DFT results

amorphous In-Ga-O with In:Ga = 1:1, Ga atom (bonded to 4 O; 3.33 Å from the defect) at an O vacancy holding one H (charge -1; as H on metal; the missing O was bonded to 3 In and 1 Ga; nearest metals In at 1.6 Å, Ga at 1.7 Å, In at 2.4 Å, In at 2.4 Å and Ga at 3.6 Å) / r²SCAN (remark: such values missed their lab check; a learned potential made the glass; metals trap two of the electrons, and in HSE06 such forms are almost never as stable as charge +1) / quadrupole interaction constant C_Q of the ⁷¹Ga nucleus: 19.4 MHz / asymmetry parameter η of the electric field gradient tensor: 0.62
amorphous In-Ga oxide (In:Ga = 1:5), Ga atom (bonded to 4 O; to 5 O without the defect; 2.30 Å from the defect) at an O vacancy (charge 0; the missing O was bonded to 3 Ga; nearest metals Ga at 1.5 Å, Ga at 1.6 Å, Ga at 2.3 Å, In at 3.5 Å and Ga at 3.7 Å) / LAK on r2SCAN geometries (remark: such values missed their lab check; a learned potential made the glass) / quadrupole interaction constant C_Q of the ⁷¹Ga nucleus: 23.8 MHz
amorphous Ga-Zn-O with Ga:Zn = 2:1, Ga atom (with a share of the trapped electrons; neighbours O at 1.91, 1.92 and 1.94 Å; nearest metal Ga at 2.67 Å; 1.65 Å from the defect) at an O vacancy (charge 0; the missing O was bonded to 2 Ga and 1 Zn; nearest metals Ga at 1.4 Å, Ga at 1.7 Å, Zn at 2.1 Å, Ga at 3.5 Å and Ga at 3.8 Å) / LAK on r2SCAN geometries (remark: such values missed their lab check; a learned potential made the glass) / quadrupole interaction constant C_Q of the ⁷¹Ga nucleus: -18.3 MHz / asymmetry parameter η of the electric field gradient tensor: 0.58
amorphous In-Ga-O with In:Ga = 1:2, Ga atom (bonded to 5 O; 3.55 Å from the defect) at an O vacancy holding one H (charge +1; as H on metal; the missing O was bonded to 1 In and 2 Ga; nearest metals Ga at 1.7 Å, In at 2.2 Å, Ga at 2.4 Å, In at 3.2 Å and Ga at 3.6 Å) / LAK on r2SCAN geometries (remark: such values missed their lab check; a learned potential made the glass; the sign means little, as η is near 1) / quadrupole interaction constant C_Q of the ⁷¹Ga nucleus: -13.8 MHz
amorphous In-Ga-Zn oxide (In:Ga:Zn = 1:4:1), Ga atom (bonded to 4 O; 2.64 Å from the defect) at an O vacancy (charge +2; the missing O was bonded to 2 Ga and 1 Zn; nearest metals Ga at 2.3 Å, Zn at 2.4 Å, Ga at 2.6 Å, Ga at 3.5 Å and Ga at 3.6 Å) / HSE06 on r2SCAN geometries (remark: such values missed their lab check; a learned potential made the glass) / quadrupole interaction constant C_Q of the ⁷¹Ga nucleus: 24.6 MHz
amorphous multicomponent oxide with In, Ga and Zn cations in a mole ratio of 2:3:1, Ga atom (bonded to 4 O; to 5 O without the defect; 2.84 Å from the defect) at an O vacancy holding one H (charge +1; as H on metal; the missing O was bonded to 1 In and 2 Ga; nearest metals Ga at 1.8 Å, In at 1.9 Å, Ga at 2.8 Å, Ga at 3.3 Å and Ga at 3.4 Å) / r²SCAN (remark: such values missed their lab check; a learned potential made the glass) / quadrupole interaction constant C_Q of the ⁷¹Ga nucleus: -26.7 MHz / asymmetry parameter η of the electric field gradient tensor: 0.63
Ga₂O₃ in the amorphous state, Ga atom (bonded to 4 O at 1.85 to 1.91 Å), no defects, quench #8 / LAK on r2SCAN geometries (remark: such values missed their lab check; a learned potential made the glass) / quadrupole interaction constant C_Q of the ⁷¹Ga nucleus: 20.5 MHz
amorphous Ga-Zn-O with Ga:Zn = 5:1, Ga atom (bonded to 4 O; 3.88 Å from the defect) at interstitial H (charge +1; as a hydroxyl; nearest metals Ga at 2.3 Å, Zn at 2.4 Å, Zn at 2.8 Å, Ga at 3.0 Å and Ga at 3.3 Å) / HSE06 on r2SCAN geometries (remark: such values missed their lab check; a learned potential made the glass) / quadrupole interaction constant C_Q of the ⁷¹Ga nucleus: -26.6 MHz
amorphous multicomponent oxide with In, Ga and Zn cations in a mole ratio of 1:2:1, Ga atom (bonded to 5 O; 3.50 Å from the defect) at interstitial H (charge -1; as a hydroxyl; nearest metals Zn at 2.3 Å, Zn at 2.4 Å, Zn at 2.6 Å, Ga at 2.8 Å and Ga at 3.5 Å) / LAK on r2SCAN geometries (remark: such values missed their lab check; a learned potential made the glass; metals trap two of the electrons, and in HSE06 such forms are almost never as stable as charge +1; includes a lasting rearrangement of the glass) / quadrupole interaction constant C_Q of the ⁷¹Ga nucleus: -18.4 MHz
amorphous multicomponent oxide with In, Ga and Zn cations in a mole ratio of 1:3:6, Ga atom (bonded to 4 O at 1.82 to 1.86 Å), no defects, quench #6 / LAK on r2SCAN geometries (remark: such values missed their lab check; a learned potential made the glass) / quadrupole interaction constant C_Q of the ⁷¹Ga nucleus: 14.4 MHz
amorphous In-Ga-O with In:Ga = 2:1, Ga atom (bonded to 4 O; to 5 O without the defect; 2.51 Å from the defect) at an O vacancy with one H 2.6 Å away (charge -1; as H on metal; the missing O was bonded to 3 In and 1 Ga; the metals nearest to the vacant site are In at 1.7 Å, Ga at 2.2 Å, In at 2.2 Å, Ga at 2.5 Å and Ga at 3.5 Å) / LAK on r2SCAN geometries (remark: such values missed their lab check; a learned potential made the glass; metals trap two of the electrons, and in HSE06 such forms are almost never as stable as charge +1) / quadrupole interaction constant C_Q of the ⁷¹Ga nucleus: -25.1 MHz
amorphous multicomponent oxide with In, Ga and Zn cations in a mole ratio of 2:1:2, Ga atom (bonded to 4 O; 3.57 Å from the defect) (the higher in coupling of 2 such) at an O vacancy (charge 0; the missing O was bonded to 2 In and 1 Zn; nearest metals In at 1.7 Å, In at 1.9 Å, Zn at 2.0 Å, Zn at 2.9 Å and Ga at 3.6 Å) / HSE06 on r2SCAN geometries (remark: such values missed their lab check; a learned potential made the glass) / quadrupole interaction constant C_Q of the ⁷¹Ga nucleus: 21.2 MHz